Calculated properties

| Compound | Space group | Case | Method | Remark | Result |
|---|---|---|---|---|---|
| HfZrO4 | Pc | Ga on Hf's site next to W on Hf's site, polar orthorhombic phase, Hf and Zr in alternate (001) planes, charge 0, spin 1/2, about C1 symmetry, nucleus: Zr with 7 O at 2.06 to 2.27 Å, 3.39 Å from the atom with the most spin | HSE06 hybrid DFT | - | net spin on the atom (in its Voronoi cell) 0.007 electrons; net s spin on the atom (in its PAW sphere) 0.002 electrons; net d spin on the atom (in its PAW sphere) 0.005 electrons |
| 4H-SiC | P63mc | Be on Si's site next to Ti on Si's site, 4H polytype, charge -1, spin 1/2, on the hexagonal site of Si and the quasi-cubic site of Si, about C1 symmetry, nucleus: C with 4 Si at 1.88 to 1.90 Å, 2.96 Å from the atom with the most spin | r2SCAN on HSE06 geometries | - | net spin on the atom (in its Voronoi cell) 0.043 electrons |
| monoclinic hafnium oxide | - | interstitial copper neighboring substitutional magnesium on the hafnium site, charge +2, spin 1/2, about C1 symmetry, nucleus: Hf with 7 O at 2.06 to 2.18 Å, 2.17 Å from the atom with the most spin | r2SCAN on HSE06 geometries | - | net spin on the atom (in its Voronoi cell) -0.012 electrons |
| diamond cubic Si | Fd-3m | Sn on Si's site next to interstitial Co, charge +1, spin 1, about C2v symmetry, nucleus: Si with 3 Si at 2.34 to 2.37 Å, 1 Co at 2.49 Å and 1 Sn at 2.57 Å, 2.49 Å from the atom with the most spin, mean of 2 alike | r2SCAN on HSE06 geometries | - | net spin on the atom (in its Voronoi cell) 0.049 electrons |
| cubic yttrium oxide | Ia-3, no. 206 | oxygen interstitial neighboring an oxygen interstitial, charge -1, spin 1/2, about C1 symmetry, nucleus: Y with 7 O at 2.22 to 2.47 Å, 2.31 Å from the atom with the most spin | PBEsol on HSE06 geometries | this charge is never the stable one | net spin on the atom (in its Voronoi cell) 0.010 electrons |
| w-aluminum nitride | - | substitutional zirconium on the aluminum site neighboring substitutional silicon on the aluminum site, charge 0, spin 1, about C1 symmetry, nucleus: Si with 4 N at 1.71 to 1.79 Å, part of the defect, 3.2 Å from the atom with the most spin | HSE06 hybrid DFT | - | net spin on the atom (in its Voronoi cell) 0.026 electrons; net s spin on the atom (in its PAW sphere) 0.005 electrons; net p spin on the atom (in its PAW sphere) 0.008 electrons; net d spin on the atom (in its PAW sphere) 0.003 electrons |